Simulation summary

trigonal Mg₂Cd₂SSe₃ [P3m1, no. 156], +2% biaxial (112̄0) strain at constant perpendicular cell length / LDA / energy relative to the unstrained cell: 7.395 meV/atom / mean in-plane stress, positive in tension: 2.222 GPa
tetragonal NaSbW₂O₈ [I4̄, no. 82] / SCAN (remark: doubtful: it includes the strain energy of another functional's geometry) / formation energy: -2.1 eV/atom
TaNbCN [Pmma] / OFR2 / density of states within about 0.2 eV of the Fermi level: 0.444 states/eV per atom
cubic Ni₄MnGe₃ [Im3̄m, no. 229] / LDA (remark: not the ground state) / net magnetic moment: 0.4 μB/atom
CsK2Br3 [Immm] / RPA@r2SCAN / energy relative to the P-3m1 structure: 8.76 meV/atom
tetragonal NbRu₂Pt [P4/mmm, no. 123], +1.12% shear deformation between [100] and [001] / WC / density of states within about 0.2 eV of the Fermi level: 0.774 states/eV per atom / mean Fermi velocity: 4.588 10⁵ m/s / energy relative to the unstrained cell: 1.269 meV/atom / shear stress: 2.474 GPa
monoclinic MgCdHgMnO₄ [Cm, no. 8] / PBEsol (remark: not the ground state) / volume: 14 Å³/atom
ZrZn6 [Fm-3m] / AM05 / bulk modulus: 74 GPa
cubic MgZn₃Te₄ [P4̄3m, no. 215], biaxial ε∥ = +3%, (110) plane / r²SCAN / static dielectric constant: 10
tetragonal Li₂BeSnSe₄ [I4̄, no. 82] / PET-OMAD-S (machine-learned potential) / bulk modulus: 37 GPa
orthorhombic ZrPt [Pmma, no. 51], in the TiPt lattice / HISS / calculated band gap: 0.0 eV; vs experiment: unstrained ZrPt (A3): band gap 0 eV (a metal, no gap)
CuC4N2H4Cl2 [C2/m], at 1.5 GPa / HSE06+D3(BJ) (remark: without LO-TO splitting) / highest zone-center phonon frequency: 3272 cm-1
Na3LiH4Se4 [P1] / r²SCAN / static dielectric constant: 5
rhombohedral GaAuBi₂ [R3m, no. 160], at 1.5 GPa / HSE06 (remark: without LO-TO splitting) / highest zone-center phonon frequency: 179 cm-1
HgTlGaSnBr4 [Cm] / HSE06 / formation energy: -0.7 eV/atom
CaGa2Al2 [P4/nmm] / HSE06 / calculated band gap: 0.0 eV
trigonal MgBe₂Sb₂ [P3̄m1, no. 164] / PET-OMat-S (machine-learned potential) / formation energy: 0.0 eV/atom
orthorhombic LiTlCl₂ [Cmcm, no. 63] / WC / hole mass (harmonic mean over directions): 1.018 m_e
LuAu4 [I4/mmm], on the lattice of LaAu4 / PBEsol (remark: without LO-TO splitting) / highest zone-center phonon frequency: 168 cm-1
trigonal Be₈Se₇O [P3m1, no. 156] / vdW-DF3-opt2 / volume: 16 Å³/atom
Sr3CaN4H2 [P1] / r²SCAN / formation energy: -0.7 eV/atom
cubic GdPd₂In [Fm3̄m, no. 225], biaxial ε∥ = -1%, (001) plane / WC / density of states within about 0.2 eV of the Fermi level: 0.563 states/eV per atom / mean Fermi velocity: 6.133 10⁵ m/s / spin polarisation near the Fermi level: -1.50 % / largest spin moment on one atom: 6.987 μB
CdSb2S4 [C2/m] / r2SCAN+rVV10 / mean electron effective mass: 0.33 m_e
AgIn2BiS2 [I-4m2] / HSE06 (remark: doubtful: it includes the strain energy of another functional's geometry) / formation energy: -0.3 eV/atom